Computed values

[r²SCAN+D4] trigonal O in P3_121: density ρ = 2.10 g/cm³, decomposition energy (negative if stable) = 581 meV atom⁻¹; vs lab value: O2 (γ, Pm-3n): density 1.34 g/cm³ (crystallographic)
[r2SCAN] tetragonal OsAu2Be3 in P4/mmm: shear elastic modulus = 67 GPa, Young's modulus = 179 GPa
[RPBE against the same mixture] orthorhombic ThIrGe in Pnma, compare: mixture: RPBE energy relative to the mixture of competing phases = -14 meV atom⁻¹
[G0W0 from r²SCAN] rhombohedral Ca2AlAsS2 in R3m, start: r²SCAN: lowest direct Eg^QP (G0W0 from r2SCAN) = 3.16 eV, ΔEg (direct minus fundamental, G0W0 from r²SCAN) = 0.49 eV